* wurtzite GaN in P63mc, Cd on Ga's site next to F on N's site, charge +1, atom: Cd with 3 N at 2.13 to 2.14 Å and 1 F at 2.39 Å, part of the defect: PBEsol ΔSCF on r2SCAN geometries (remark: such values missed their lab check, which had only other elements) ΔE_B(Cd 3d) relative to Cd_Ga (q = -1) 1.40 eV
* zinc-blende CdTe in F-43m, F on Te's site next to a vacancy of Cd, charge -1, atom: Cd with 1 F at 2.21 Å and 3 Te at 2.82 to 2.88 Å, 2.2 Å from the defect: HSE06 ΔSCF on r2SCAN geometries (remark: such values missed their lab check, which had only other elements) Cd 3d BE shift vs. pristine crystal -0.14 eV